Calculated properties

crystal	symmetry	method	theoretical energy gap [eV]	measured
ScBeSi	P6$_{3}$/mmc, No. 194	r²SCAN	0.00	-
antiperovskite Mg$_{3}$BiN	-	r²SCAN	1.12	-
VAsO3	R-3	HSE06	2.84	-
Ba3AlN3	C2/m	HSE06	1.72	-
spinel cadmium thioaluminate	Fd$\bar{3}$m, No. 227	r2SCAN+rVV10	2.99	CdAl2S4 (tetragonal, I-4): band gap 4.2 eV (approximate)
RuOsIr4Zn2Ga4Ge4	Pnn2	r²SCAN	0.19	-
BeAl$_{2}$Se$_{4}$	Pnma, No. 62	DD-r2SCANH with spin-orbit coupling	2.87	-
MgSb$_{2}$S$_{4}$	R$\bar{3}$m, No. 166	HSE06	1.30	-
nitrogen oxide trifluoride	P2$_{1}$/c, No. 14	HSE06	7.68	-
BiScTe3	C2/c	r2SCAN+D4	0.80	-
AgZn$_{2}$AlO$_{4}$	I$\bar{4}$2m, No. 121	HSE06	1.89	-
Pd$_{2}$P$_{3}$S	Pbcn, No. 60	HSE06	1.38	-
Ga$_{16}$W$_{2}$O$_{24}$Se$_{3}$S	Pm, No. 6	HSE06+D3	2.12	-
Zr3S2	P63/mmc	r²SCAN	0.00	-
Sc$_{2}$Ga$_{2}$Hf$_{5}$O$_{16}$	C2/m, No. 12	r2SCAN0	6.98	-
Sr$_{2}$MgH$_{4}$F$_{2}$	I4/mmm, No. 139	DD-RSH-CAM with spin-orbit coupling	2.40	-
CaMgSn$_{2}$S$_{4}$	R3m, No. 160	r2SCAN+rVV10	0.68	-
BaHfInP$_{3}$	Cmcm, No. 63	r²SCAN	0.00	-
silver metasilicate	Cmc2$_{1}$, No. 36	DD-r2SCANH with spin-orbit coupling	2.51	-
LaAgOS	P4/nmm	r²SCAN	1.77	-
IrGeP	Pmn21	r²SCAN	0.17	-
Ba3LaLu2ScO9	R3	HSE06	4.73	-
NiAs-type BaO	P63/mmc	HSE06	3.80	BaO (Fm-3m): band gap 3.9 eV
BeAl$_{3}$As$_{3}$Se	Pmn2$_{1}$, No. 31	HSEsol	2.33	-
pyrochlore yttrium dititanate	-	HSE06	4.50	-
Na$_{3}$Li$_{3}$Lu$_{4}$O$_{9}$	P2/m, No. 10	HSE06	4.22	-
NaCoGe2O6	Cm	HSE06	4.97	-
PtS	P42/mmc	G0W0 with spin-orbit coupling	1.34	optical gap 0.8 eV (tetragonal, B17, polycrystal)
aluminum arsenide	Pbam, No. 55	r2SCAN+rVV10	1.98	AlAs (F-43m): band gap 2.16 eV (298 K)
Cu$_{3}$AgSnP$_{10}$	R3m, No. 160	HSE06	1.22	-
orthorhombic CaHfO3	Pnma	HSE06	6.15	-
MgHg$_{2}$S$_{3}$	Imm2, No. 44	HSE06	1.54	-